Calculated properties

Mn2Pd3Au4 (C2/m) / DFT (r2SCAN) / calculated band gap with spin-orbit coupling 0.00 eV
hilgardite-type Ca2B5O9Br / DFT (r2SCAN) / shear modulus 48.5 GPa / Young's modulus 120 GPa / Poisson ratio 0.23 / density 2.95 g/cm³ / hydrostatic bulk modulus 70.6 GPa / universal anisotropy index 0.90